{"compound": "NbCoNiAl", "space_group": "F-43m", "method": "LDA", "density of states within about 0.4 eV of the Fermi level [states/eV per atom]": 0.968}
{"compound": "Mg2Hg6S5Se3", "space_group": "P3m1", "system": "+1.2% (11-20) biaxial strain", "method": "r2SCAN", "calculated band gap [eV]": 0.00}
{"compound": "NbMoSi2C4", "space_group": "P3m1", "system": "P3m1 configuration, 40% heteroatomic pairs", "method": "r2SCAN+rVV10", "density of states within about 0.4 eV of the Fermi level [states/eV per atom]": 0.438}
{"compound": "PdSBr", "space_group": "C2/m", "system": "+3% biaxial strain in the (001) plane, other dimensions held", "method": "TASK", "calculated smallest direct gap [eV]": 1.079}